Simulation summary

formula  symmetry  system  method  mean outward shift of the defect site's first shell of neighbours [Å]  largest shift of a host atom [Å]
ScGe2SbTe5  P3m1  neutral Ge-on-Sb antisite, 36-atom cell  rVV10  -0.049  0.094